Simulation summary

[an optimally tuned hybrid with spin-orbit coupling] La2NbSiN5 in No. 46: theoretical bandgap = 1.77 eV
[DFT-HSE06] LiAgLu2Te4 in No. 160: theoretical minimum direct band gap = 2.47 eV, ρ = 6.83 g cm⁻³, energy relative to competing phases = -14 meV per atom
[r2SCAN+rVV10] BaZn2GeAs in No. 107: shear modulus of elasticity = 23 GPa, Young's modulus (Y) = 60 GPa
[DFT-r2SCAN] Ca3Ir2Zn2Si4 in No. 71: net spin moment = 0.00 Bohr magnetons per atom
[r2SCAN+rVV10] H2TeO4 in Pc: atomic volume = 9.5 Å³/atom
[PBEsol, harmonic] LaIr3Ge2 in No. 191, element: La: PBEsol frequency of the lowest zone-center optical mode (imaginary given as negative) = 48 cm^-1, GGA-PBEsol frequency of the top Gamma-point phonon excluding the LO shift = 272 cm^-1, lowest phonon frequency at cell-doubling q-points (PBEsol, negative if imaginary) = -26 cm^-1, largest imaginary phonon frequency from PBEsol (shown as negative, 0 if none) = -26 cm^-1, upper edge of the PBEsol phonon spectrum = 302 cm^-1
[DFT-r2SCAN] CsYZn3Se5 in R3m: net spin moment = 0.00 Bohr magnetons per atom
[DFT-r2SCAN] MoAl5B3C in No. 156: theoretical bandgap = 0.00 eV
[LDA against the same structure] GdPtSn in F-43m, compare: structure: total energy in the local density approximation minus that of the lower structure in the attempt's report = 125 meV per atom
[DFT-r2SCAN] Na2SiAs2 in No. 72: net spin moment = 0.00 Bohr magnetons per atom
[DFT-r2SCAN] Fe3MoO6 in R3: ρ = 5.75 g cm⁻³, energy relative to competing phases = 66 meV per atom, E_coh = 5.38 eV atom⁻¹
[r2SCAN+rVV10] KCrSCl2 in No. 123: ρ = 2.88 g cm⁻³, energy relative to competing phases = 286 meV per atom, E_coh = 3.50 eV atom⁻¹, electronic DOS g(E_F) = 0.37 per eV per atom